PuOs₂Sn₂ (I4/mmm)
functional: r2SCAN
magnetic moment per atom: 1.12 μ_B/atom